When monoclinic C10H10F2N6O6 (space group P21/c, No. 14) is calculated with r2SCAN+rVV10, the electrons per atom (filled shells, C 2p) is 2.1, the band centre from the valence band top (filled shells, C 2p) is -6.06 eV, the electrons per atom (filled shells, H 1s) is 0.5, the band centre from the valence band top (filled shells, H 1s) is -7.44 eV, the electrons per atom (filled shells, O 2p) is 4.7 and the band centre from the valence band top (filled shells, O 2p) is -2.86 eV. We ran r2SCAN shifted to the HSE06 gap + spin-orbit coupling on Na4PbSi2Se6 (space group C2) and found that its calculated onset above band gap is 0.32 eV, its onset of direct absorption at 10 per μm is 2.90 eV, its direct absorption at 589 nm is 0.00 per μm and its efficiency of an ideal solar cell 0.5 μm thick by direct absorption is 9.1 %. We ran DFT (r2SCAN) on rhombohedral CuLa2Ni16 (space group R3m, No. 160) and found that its magnetisation is 0.38 T and its spin polarisation at Fermi level is -69 %. We ran DFT (r2SCAN) on Ti4MoMn5 (space group P4/mmm) and found that its mean Bader basin volume (Ti) is 10.1 Å³, its mean Bader basin volume (Mo) is 15.0 Å³ and its mean Bader basin volume (Mn) is 15.6 Å³. We ran DFT (r2SCAN) on Ca2Rh4Ga3Ge (space group P-4m2) and found that its formation energy is -0.75 eV/atom. When cubic AsRhSe (space group P213, No. 198) is calculated with hybrid DFT (HSE06), the calculated band gap is 1.50 eV. When tetragonal NbW7 (space group P4/mmm, No. 123) is calculated with DFT (r2SCAN), the nearest neighbours (W–W) is 2.75 Å and the nearest neighbours (Nb–W) is 2.76 Å. We ran r2SCAN+rVV10 on monoclinic Al2Bi4Sr3 (space group C2/c, No. 15) and found that its nearest neighbours (Al–Bi) is 2.74 Å and its nearest neighbours (Sr–Bi) is 3.29 Å.